Sc5Au2Ga2 (Cmce) was studied in r²SCAN, where its ⟨q_Bader⟩(Sc) equals 1.55 e, its ⟨q_Bader⟩(Au) equals -1.99 e and its ⟨q_Bader⟩(Ga) equals -1.88 e. Within r²SCAN, Sc2Ru3Sn5 (I-43m) is found to have a ⟨q_Bader⟩(Sc) of 1.54 e, a ⟨q_Bader⟩(Ru) of -1.11 e and a ⟨q_Bader⟩(Sn) of 0.05 e. Within r²SCAN+rVV10, Rb2AgCl7 (C2/m) is found to have a ⟨q_Bader⟩(Rb) of 0.88 e, a ⟨q_Bader⟩(Ag) of 0.91 e and a ⟨q_Bader⟩(Cl) of -0.38 e. K3CoH6 (Pnma) was studied in r²SCAN, where its ⟨q_Bader⟩(K) equals 0.80 e, its ⟨q_Bader⟩(Co) equals 0.48 e and its ⟨q_Bader⟩(H) equals -0.48 e. C16H36Cu2F12N6O4P2 (P-1) was studied in r²SCAN+rVV10, where its ⟨q_Bader⟩(N) equals -1.09 e, its ⟨q_Bader⟩(H) equals 0.11 e, its ⟨q_Bader⟩(Cu) equals 1.09 e, its ⟨q_Bader⟩(C) equals 0.45 e, its ⟨q_Bader⟩(P) equals 4.00 e and its ⟨q_Bader⟩(O) equals -1.26 e. Within r²SCAN+rVV10, In3SCl7 (P3m1) is found to have a ⟨q_Bader⟩(In) of 1.66 e, a ⟨q_Bader⟩(S) of -0.84 e and a ⟨q_Bader⟩(Cl) of -0.59 e. Within r²SCAN, K4PbO4 (P-1) is found to have a ⟨q_Bader⟩(K) of 0.83 e, a ⟨q_Bader⟩(Pb) of 1.77 e and a ⟨q_Bader⟩(O) of -1.27 e. Within r²SCAN+rVV10, Cs2NaAcCl6 (P21/c) is found to have a ⟨q_Bader⟩(Cs) of 0.88 e, a ⟨q_Bader⟩(Na) of 0.88 e, a ⟨q_Bader⟩(Ac) of 2.24 e and a ⟨q_Bader⟩(Cl) of -0.81 e. CeNdH2Br4 (P-6m2) was studied in r²SCAN+rVV10, where its ⟨q_Bader⟩(Ce) equals 1.88 e, its ⟨q_Bader⟩(Nd) equals 1.95 e, its ⟨q_Bader⟩(H) equals -0.60 e and its ⟨q_Bader⟩(Br) equals -0.66 e. K2CoPt2S4 (C2/m) was studied in r²SCAN, where its ⟨q_Bader⟩(K) equals 0.84 e, its ⟨q_Bader⟩(Co) equals 0.67 e, its ⟨q_Bader⟩(Pt) equals 0.08 e and its ⟨q_Bader⟩(S) equals -0.63 e. Within r²SCAN, Rh2IrO6 (P42/mnm) is found to have a ⟨q_Bader⟩(Rh) of 1.64 e, a ⟨q_Bader⟩(Ir) of 2.02 e and a ⟨q_Bader⟩(O) of -0.88 e. Rb2RhCl6 (Fm-3m) was studied in r²SCAN+rVV10, where its ⟨q_Bader⟩(Rb) equals 0.87 e, its ⟨q_Bader⟩(Rh) equals 1.15 e and its ⟨q_Bader⟩(Cl) equals -0.48 e. K3Tl3CdF8 (R-3m) was studied in r²SCAN, where its ⟨q_Bader⟩(K) equals 0.88 e, its ⟨q_Bader⟩(Tl) equals 0.84 e, its ⟨q_Bader⟩(Cd) equals 1.45 e and its ⟨q_Bader⟩(F) equals -0.83 e. Na3AlSb2 (Ibam) was studied in r²SCAN+rVV10, where its ⟨q_Bader⟩(Na) equals 0.81 e, its ⟨q_Bader⟩(Al) equals 1.60 e and its ⟨q_Bader⟩(Sb) equals -2.02 e. Within r²SCAN+rVV10, CsGdMgSe3 (Cmcm) is found to have a ⟨q_Bader⟩(Cs) of 0.81 e, a ⟨q_Bader⟩(Gd) of 1.86 e, a ⟨q_Bader⟩(Mg) of 1.63 e and a ⟨q_Bader⟩(Se) of -1.44 e. Within r²SCAN, Mo5Pt4 (I4/mmm) is found to have a ⟨q_Bader⟩(Mo) of 0.68 e and a ⟨q_Bader⟩(Pt) of -0.85 e. Sr2Ca2Au (C2/m) was studied in r²SCAN, where its ⟨q_Bader⟩(Sr) equals 0.94 e, its ⟨q_Bader⟩(Ca) equals 0.31 e and its ⟨q_Bader⟩(Au) equals -2.50 e. Within r²SCAN, Sr3FeN3 (Cmcm) is found to have a ⟨q_Bader⟩(Sr) of 1.41 e, a ⟨q_Bader⟩(Fe) of 0.81 e and a ⟨q_Bader⟩(N) of -1.68 e. LaBiMn2O6 (Pmc21) was studied in r²SCAN+U, where its ⟨q_Bader⟩(La) equals 2.15 e, its ⟨q_Bader⟩(Bi) equals 1.97 e, its ⟨q_Bader⟩(Mn) equals 1.80 e and its ⟨q_Bader⟩(O) equals -1.29 e. Within r²SCAN, BaCa7Mg5 (Imm2) is found to have a ⟨q_Bader⟩(Ba) of 0.95 e, a ⟨q_Bader⟩(Ca) of 0.95 e and a ⟨q_Bader⟩(Mg) of -1.51 e. Within r²SCAN+U+rVV10, TlBaCrCl6 (P-31c) is found to have a ⟨q_Bader⟩(Tl) of 0.78 e, a ⟨q_Bader⟩(Ba) of 1.64 e, a ⟨q_Bader⟩(Cr) of 1.67 e and a ⟨q_Bader⟩(Cl) of -0.68 e. Sc8Ge3PTe4 (R-3m) was studied in r²SCAN, where its ⟨q_Bader⟩(Sc) equals 1.61 e, its ⟨q_Bader⟩(Ge) equals -1.93 e, its ⟨q_Bader⟩(P) equals -1.88 e and its ⟨q_Bader⟩(Te) equals -1.31 e. C13H6F4I2N2S (P-1) was studied in r²SCAN+rVV10, where its ⟨q_Bader⟩(C) equals 0.29 e, its ⟨q_Bader⟩(H) equals 0.21 e, its ⟨q_Bader⟩(N) equals -1.33 e, its ⟨q_Bader⟩(S) equals -0.11 e, its ⟨q_Bader⟩(I) equals 0.22 e and its ⟨q_Bader⟩(F) equals -0.68 e. Within r²SCAN+rVV10, BaCa2MgSe4 (Cmcm) is found to have a ⟨q_Bader⟩(Ba) of 1.47 e, a ⟨q_Bader⟩(Ca) of 1.50 e, a ⟨q_Bader⟩(Mg) of 1.64 e and a ⟨q_Bader⟩(Se) of -1.53 e. K2TlCuBr4 (Cmcm) was studied in r²SCAN+rVV10, where its ⟨q_Bader⟩(K) equals 0.82 e, its ⟨q_Bader⟩(Tl) equals 0.72 e, its ⟨q_Bader⟩(Cu) equals 0.51 e and its ⟨q_Bader⟩(Br) equals -0.72 e. RbEr2Cu3Se5 (Cmcm) was studied in r²SCAN, where its ⟨q_Bader⟩(Rb) equals 0.81 e, its ⟨q_Bader⟩(Er) equals 1.87 e, its ⟨q_Bader⟩(Cu) equals 0.35 e and its ⟨q_Bader⟩(Se) equals -1.12 e. vanadium pentoxide (C2/m) was studied in r²SCAN, where its ⟨q_Bader⟩(V) equals 2.32 e and its ⟨q_Bader⟩(O) equals -0.93 e. ordered Ba0.8Sr0.2Mg (P4/mmm) was studied in r²SCAN, where its ⟨q_Bader⟩(Ba) equals 0.90 e, its ⟨q_Bader⟩(Sr) equals 1.13 e and its ⟨q_Bader⟩(Mg) equals -0.95 e. KMnCl3·2H2O (P-1) was studied in r²SCAN+U, where its ⟨q_Bader⟩(K) equals 0.88 e, its ⟨q_Bader⟩(Mn) equals 1.51 e, its ⟨q_Bader⟩(O) equals -1.26 e, its ⟨q_Bader⟩(H) equals 0.62 e and its ⟨q_Bader⟩(Cl) equals -0.78 e. Within r²SCAN+rVV10, BaPtCl6 (C2/c) is found to have a ⟨q_Bader⟩(Ba) of 1.63 e, a ⟨q_Bader⟩(Pt) of 1.06 e and a ⟨q_Bader⟩(Cl) of -0.45 e. Within r²SCAN, EuIn4 (C2/m) is found to have a ⟨q_Bader⟩(Eu) of 1.25 e and a ⟨q_Bader⟩(In) of -0.31 e. Within r²SCAN+rVV10, Rb4PdP2S8 (P-1) is found to have a ⟨q_Bader⟩(Rb) of 0.83 e, a ⟨q_Bader⟩(Pd) of 0.34 e, a ⟨q_Bader⟩(P) of 1.64 e and a ⟨q_Bader⟩(S) of -0.87 e.